formula, symmetry, case, functional, remark, result
BiCo3, I4/mmm, -, GGA-PBEsol, -, minimum optical phonon frequency ω_min at the Γ point (imaginary modes negative) 136.3 cm⁻¹
Sn3CoAgAu7, Imm2, -, HISS, doubtful, DOS within ~0.4 eV of E_F 0.256 states/eV per atom; near-E_F spin polarization -6.05 %
InCo6Fe5, Immm, "+1.6% biaxial strain parallel to (001), zero out-of-plane strain", BEEF-vdW, -, DOS within ~0.4 eV of E_F 0.775 states/eV per atom; near-E_F spin polarization -58.45 %; max. atomic spin moment m_s 2.824 μB
C14H16As2S6, P-1, 4 GPa, HSE06+D3(BJ), -, calculated energy gap 1.1 eV
CoNi2In3, P-3m1, -, r2SCAN+rVV10, -, DOS within ~0.2 eV of E_F 0.386 states/eV per atom; near-E_F spin polarization -24.70 %; max. atomic spin moment m_s 1.509 μB
Ta3ZrC4, C2/m, -, r2SCAN meta-GGA, -, mean atomic volume 12 Å3/atom
Ag2AuMg3, P4/mmm, -, r2SCAN meta-GGA, -, ΔE_f -0.4 eV/atom
Pd2CeCaAs2, Pmma, -, GGA-PBEsol, -, longest Pd bond length in the first coordination shell 2.495 Å
Mn2ZnC, R-3m, -, AM05, doubtful: it includes the strain energy of another functional's geometry, ΔE_f -0.1 eV/atom
SbTeSe4, C2/m, -, r2SCAN+D3(BJ), -, mean atomic volume 27 Å3/atom
Pt3Pd3Cr2, Fmmm, -, HSE06 hybrid DFT, not the ground state; doubtful, mean atomic volume 15 Å3/atom
Li2TlCsBr4, I-42m, -, DFT-LDA, -, calculated E_g (direct) 3.493 eV